First-principles data

HSE06 run on orthorhombic SrMgGe3 (Cmcm), (001)-oriented surface, film 4.0 angstroms in thickness finished: computed VBM–CBM gap = 0.00 eV
r2SCAN+SOC run on hexagonal Ca2VIr3 (P63/mmc), neutral vacant vanadium site, 36-atom supercell, referenced to the pure elements (remark: doubtful: it includes the strain energy of another functional's geometry) finished: formation energy = 2.72 eV